Simulation summary

According to r2SCAN+SOC, WPt2 (space group Immm) (-2.25% uniaxial strain along [100]) has a density of states within about 0.2 eV of the Fermi level of 0.520 states/eV per atom, a mean Fermi velocity of 5.729 10⁵ m/s and a uniaxial stress, positive in tension of -10.38 GPa.
According to HISS, Ru3 Ta2 Y1 (space group P4/mmm, #123) has a density of states within about 0.2 eV of the Fermi level of 0.589 states/eV per atom.
According to LAK, BaTeSe2 (space group P4mm) (+2% biaxial strain in the (001) plane, other dimensions held) (remark: doubtful: the k-points may have missed a band edge, or a crossing of bands) has a density of states within about 0.2 eV of the Fermi level of 0.049 states/eV per atom.
According to LDA, Cu3 Ni1 (space group I4/mmm, #139) has a density of states within about 0.2 eV of the Fermi level of 0.432 states/eV per atom and a mean Fermi velocity of 5.742 10⁵ m/s.
At the r2SCAN level, Ni1 O2 Sb1 (space group C222$_1$, #20) (uniaxial strain ∥ [100]: +3%) shows a density of states within about 0.2 eV of the Fermi level of 0.116 states/eV per atom, a spin polarisation near the Fermi level of -56.52 %, a largest spin moment on one atom of 1.071 μB, an energy relative to the unstrained cell of 3.100 meV/atom and a uniaxial stress, positive in tension of 2.488 GPa.
According to LDA, Al1 Ga1 Zr6 (space group P-6m2, #187) has a density of states within about 0.2 eV of the Fermi level of 0.875 states/eV per atom.
According to rMS-RPBEl, Ag1 Cu2 Zn1 (space group P4/mmm, #123) has a density of states within about 0.2 eV of the Fermi level of 0.280 states/eV per atom and a mean Fermi velocity of 10.56 10⁵ m/s.
According to MVS, Bi2 P1 Sb1 Tl4 (space group I-4, #82) has a density of states within about 0.2 eV of the Fermi level of 0.028 states/eV per atom.
At the SCAN+rVV10 level, Ag1 Cu1 La1 Zn3 (space group P-6m2, #187) shows a density of states within about 0.2 eV of the Fermi level of 0.484 states/eV per atom.
At the r2SCAN level, Pb1 Zr1 (space group Cmcm, #63) shows a density of states within about 0.2 eV of the Fermi level of 0.502 states/eV per atom.
According to rev-vdW-DF2, Al1 Cu1 Y1 (space group P-62m, #189) has a density of states within about 0.2 eV of the Fermi level of 0.522 states/eV per atom.
According to PBEsol, Cu3 Hf1 S4 (space group P-43m, #215) (remark: doubtful: the average over energy may be far from the value at the Fermi level itself, and can even change the other way) has a density of states within about 0.2 eV of the Fermi level of 0.955 states/eV per atom.
According to r2SCAN, Cu3AsSe3S (space group R3m) has a density of states within about 0.2 eV of the Fermi level of 0.357 states/eV per atom.
At the AM05+SOC level, Ag2 In1 (space group Pmmn, #59) shows a density of states within about 0.2 eV of the Fermi level of 0.256 states/eV per atom.
At the LDA level, Ba2 Cd1 Cu1 (space group R3m, #160) shows a density of states within about 0.2 eV of the Fermi level of 0.852 states/eV per atom and a mean Fermi velocity of 3.934 10⁵ m/s.
According to HSE12s+SOC, YNi3ZnAl (space group P2/m) (on the lattice of CaNi3ZnAl) has a density of states within about 0.2 eV of the Fermi level of 0.470 states/eV per atom.
At the HSE06 level, Mg2 S3 Te1 Zn2 (space group Cmmm, #65) (keeping the Mg$_2$Cd$_2$S$_3$Te lattice) shows a density of states within about 0.2 eV of the Fermi level of 0.097 states/eV per atom.
At the PBEsol level, WPtCu (space group P-6m2) shows a density of states within about 0.2 eV of the Fermi level of 0.399 states/eV per atom, a mean Fermi velocity of 5.734 10⁵ m/s, a shear modulus (Hill average) of 119.9 GPa, a Young's modulus (Hill average) of 314.9 GPa, an elastic constant C11 of 477.8 GPa and an elastic constant C12 of 226.2 GPa.
According to HSE06, In1 Mg2 Ru3 (space group Cmmm, #65) has a density of states within about 0.2 eV of the Fermi level of 0.721 states/eV per atom.
According to optB88-vdW, As2 Au2 Y1 (space group P-3m1, #164) has a density of states within about 0.2 eV of the Fermi level of 0.304 states/eV per atom.
According to r2SCAN-L, Cu2 Ir1 (space group Immm, #71) has a density of states within about 0.2 eV of the Fermi level of 0.710 states/eV per atom and a mean Fermi velocity of 4.500 10⁵ m/s.
According to r2SCAN+SOC, As1 Au1 Te4 (space group C2/m, #12) has a density of states within about 0.2 eV of the Fermi level of 0.484 states/eV per atom.
At the r2SCAN level, Au2 Ga1 Y3 (space group P4/mmm, #123) (uniaxial strain ∥ [100]: -0.75%) shows a density of states within about 0.2 eV of the Fermi level of 0.524 states/eV per atom, an energy relative to the unstrained cell of 0.234 meV/atom and a uniaxial stress, positive in tension of -0.631 GPa.
At the PBEsol level, Ga2 Sb1 (space group P6$_3$/mmc, #194) (uniaxial strain ∥ [0001]: +2.4%) shows a density of states within about 0.2 eV of the Fermi level of 0.394 states/eV per atom and a uniaxial stress, positive in tension of 1.650 GPa.
According to r2SCAN, CaCu5-type SrPt$_5$ (-2.4% biaxial strain parallel to (10-10)) has a density of states within about 0.2 eV of the Fermi level of 0.529 states/eV per atom, an energy relative to the unstrained cell of 21.15 meV/atom and a mean in-plane stress, positive in tension of -7.921 GPa.
At the r2SCAN+SOC level, Mg3 Ti2 (space group R-3m, #166) (keeping the Mg$_3$Hf$_2$ lattice) shows a density of states within about 0.2 eV of the Fermi level of 0.723 states/eV per atom.
At the r2SCAN level, Ag1 Au1 In1 (space group Ima2, #46) shows a density of states within about 0.2 eV of the Fermi level of 0.261 states/eV per atom, a Drude plasma energy (mean over directions) of 6.716 eV and a resistivity times mean free path, ρλ (mean over directions) of 12.69 10⁻¹⁶ Ω m².
According to LDA, C1 Hf1 Zr1 (space group P3m1, #156) has a density of states within about 0.2 eV of the Fermi level of 0.637 states/eV per atom and a mean Fermi velocity of 3.060 10⁵ m/s.
At the WC level, Ta3TiMo2 (space group P4/mmm) shows a density of states within about 0.2 eV of the Fermi level of 1.147 states/eV per atom.
At the PBEsol level, Ba1 Cr1 F6 (space group R-3m, #166) (P = 4 GPa) shows a density of states within about 0.2 eV of the Fermi level of 0.890 states/eV per atom, a spin polarisation near the Fermi level of 100 % and a largest spin moment on one atom of 1.685 μB.
At the r2SCAN level, Al4 Mg1 Pd5 (space group P4/mmm, #123) shows a density of states within about 0.2 eV of the Fermi level of 0.320 states/eV per atom.
According to LAK, Zr2PdZn3In2 (space group P-4m2) (on the lattice of Zr2PdCu3In2) has a density of states within about 0.2 eV of the Fermi level of 0.381 states/eV per atom.